## Al1 Mo3 (Pm-3n, No. 223), carbon interstitial migration, at the highest-energy saddle point for 3D diffusion, C coordinated by 3 Mo and 2 Al
DFT (r2SCAN) results
lower local-mode energy ħω_⊥ of carbon transverse to the path (frozen host): 41 meV
higher C vibrational frequency ħω normal to the jump path in a rigid host lattice: 93 meV